First-principles data

According to HSE06@PBE, an atomically thin sheet of ordered W<sub>0.5</sub>Mo<sub>0.5</sub>S<sub>2</sub> (biaxially strained in plane by +3%) has an electron affinity of 4.08 eV.
At the HSE03 level, a sheet of Au2SO4 shows an electron affinity of 3.65 eV.
According to r²SCAN, an atomically thin sheet of SnPtS<sub>4</sub> (+3% uniaxial strain along the shortest lattice vector, other dimensions fixed) has an electron affinity of 5.01 eV.
According to LAK, an atomically thin sheet of CdSn<sub>3</sub>O<sub>4</sub> (remark: doubtful) has an electron affinity of 4.00 eV.